At the PBE+U level, KZnCoF6 (C2/m) shows a net magnetization of 0.00 μ_B/atom.
According to PBEsol, InAuPdSn (P3m1) has a formation enthalpy of -0.37 eV/atom.
At the PET-OMat-S (machine-learned potential) level, ordered NaTa0.5Nb0.5O3 (R3) ((0001)-plane biaxial strain: -0.75%) shows an elastic strain energy of 1.277 meV atom⁻¹ and an average in-plane stress (tensile positive) of -2.056 GPa.
At the PET-OMAD-S (machine-learned potential) level, SiGe2 (Pnnm) (remark: doubtful: it relaxed to a cell whose proportions differ from the given one's by over 8%) shows a wavenumber of the lowest-lying optical phonon at the Brillouin zone centre (negative if imaginary) of -64.26 cm-1.
At the TPSS level, ordered NbAs0.5P0.5 (Imm2) (ε_biax = +2% in the (001) plane, all other strains zero) (remark: doubtful) shows an electronic DOS in a window of about ±0.2 eV centered on the Fermi energy of 0.186 states/eV per atom.
According to PET-OMat-S (machine-learned potential), Fe4PtPdNi2 (Pmm2) (ε_biax = -4.5% in the (100) plane, all other strains zero) has an elastic strain energy of 14.35 meV atom⁻¹ and an average in-plane stress (tensile positive) of -6.692 GPa.
According to WC, Ag5CuSn2 (Pmm2) (+2.4% uniaxial strain along [100]) has an electronic DOS in a window of about ±0.2 eV centered on the Fermi energy of 0.268 states/eV per atom.
According to PBE+D2, PdTeSe (P3m1) ((0001)-plane biaxial strain: +3%) (remark: doubtful) has a mean Fermi velocity ⟨vF⟩ of 5.636 10⁵ m/s.
At the PBEsol level, Cs2PbSnF6 (P4/mmm) shows a formation enthalpy of -2.46 eV/atom.
At the PW91 level, PbZnS2 (P-6m2) (P = 1 GPa) shows a calculated Eg of 0.78 eV.
At the PET-OMat-S (machine-learned potential) level, PtPd3Ni2Si3 (Amm2) shows a volume per atom of 13.4 Å3/atom.
According to r2SCAN, wakefieldite (yttrium orthovanadate) has a max. atomic spin moment ms of 0.000 μ_B.
At the GFN1-xTB (tight binding) level, ordered Sn0.125Ge0.875 (Amm2) (-1% [100] uniaxial strain) shows an electronic DOS in a window of about ±0.2 eV centered on the Fermi energy of 0.036 states/eV per atom, an elastic strain energy of 0.655 meV atom⁻¹ and a uniaxial tensile stress (negative in compression) of -0.806 GPa.
At the rev-vdW-DF2 level, a sheet of CaH4ZnO4 (+0.5% biaxial strain in its plane) shows an electron affinity of 1.04 eV.
In the lab, unstrained AlN (2H, P63mc) shows a band gap of 6.2 eV (300 K). At the HSE06@PBE level, aluminum nitride (strained +3.6% in shear between [0001] and [11-20]) shows a calculated Eg^dir of 5.562 eV.
According to PET-OMAD-S (machine-learned potential), Ru5Pt3 (Pmm2) (+2% uniaxial strain along [100], other dimensions held) has an elastic strain energy of 8.073 meV atom⁻¹ and a uniaxial tensile stress (negative in compression) of 8.988 GPa.